Sb at the [001] Σ13 (510) symmetric tilt grain boundary in bcc Mo, 1 solute atom per 0.76 nm² / RPBE (remark: the same calculation in r2SCAN missed its lab check) / segregation energy from a substitutional site in bulk Mo (negative if bound) (most stable site): -1.10 eV